Simulation summary

Compound & Symmetry & Case & Method & Strain perpendicular to the (0001) plane [%] \\
\hline
CdGeSb2Te5 & P3m1 & -0.75% biaxial strain in the (0001) plane & rev-vdW-DF2 & 0.816 \\
ordered Ge$_{1.5}$Sn$_{1.5}$N$_{4}$ & P-6, No. 174 & (0001) biaxial strain, ε = +1.2% & GGA-PBE & -0.390 \\